{"compound": "W3Re", "space_group": "Pm-3n", "system": "under biaxial strain of -3% in the (001) plane", "method": "DFT (PBEsol)", "ρ [g cm⁻³]": 20.46, "average nearest-neighbour interatomic distance [angstrom]": 2.523, "d_min(W–first shell) [angstrom]": 2.416, "distance from W to its farthest first-shell neighbor [angstrom]": 3.074, "relative change in the (001) interplanar spacing [%]": 2.002}
{"compound": "KMoS2", "space_group": "P-1", "system": "+2% uniaxial strain along [100], other dimensions held", "method": "DFT (PBEsol)", "strain energy [meV per atom]": 3.232, "uniaxial stress (+ tensile, − compressive) [GPa]": 3.042}
{"compound": "SnSi2O6", "space_group": "C2", "method": "DFT (PBE)", "E_form [eV per atom]": -2.23}
{"compound": "quartz (SiO2)", "space_group": "P3221", "method": "MACE-MPA-0 (machine-learned potential)", "energy difference ΔE with respect to the P41212 phase [meV per atom]": 8.87}